Simulation summary

[DFT (PBEsol)] TlLiZnS2 (I-4m2): lowest optical-branch frequency at the BZ center (negative for an imaginary mode) = 23.41 cm-1, mean electronic dielectric constant ε_∞ = 7.504, direction-averaged n(0) = 2.739
[SevenNet-0 (machine-learned potential)] TiPdAu6 (C2/m), -1% [100] uniaxial strain: elastic strain energy = 0.251 meV atom⁻¹, applied uniaxial stress (σ > 0 for tension) = -0.469 GPa